slab model of the orthorhombic Pca21 ZrO2 (011) surface (free-standing, 8 cation layers), polar axis c, at -3% biaxial strain, bare, faces named by its polarization as cut by r2SCAN+rVV10 (remark: not checked against measurements; the film left that phase as it relaxed, and what it became depends on the search) → ⟨M–O⟩ bond length of 3-coordinated O at the negative polar (P⁻) termination 2.13 Å, ⟨q_Bader⟩ of O bound to 3 cations at the P− face -1.31 e
a free-standing (111) film of 8 cation layers cut from monoclinic (P21/c) Hf0.5Zr0.5O2, Hf and Zr in alternate planes, with 4 H2O taken up on each face per 49 Å² cell by r2SCAN+rVV10 (remark: not checked against measurements; sensitive to the arrangement of H) → average metal–oxygen bond distance for O bonded to 3 cations on the side with the lower vacuum level 2.11 Å, avg. O Bader charge (bound to 3 cations, lower-E_vac face) -1.31 e, average metal–oxygen bond distance for O bonded to 4 cations on the side with the lower vacuum level 2.18 Å, avg. O Bader charge (bound to 4 cations, lower-E_vac face) -1.35 e, mean d(cation–OH) for OH bonded to 1 cation on the face with lower E_vac 2.13 Å, average Bader charge q(OH) at sites with 1 nearest-neighbour cation on the face of lower vacuum level -0.70 e
free-standing (011) slab of monoclinic (P21/c) HfO2 with 8 cation layers, with 2 × (O replaced by 2 F) on each face per 37 Å² cell by r2SCAN+rVV10 (remark: not checked against measurements) → mean cation–O bond length for 3-coordinate O at the surface 2.08 Å, average Bader charge of 3-fold coordinated surface O -1.30 e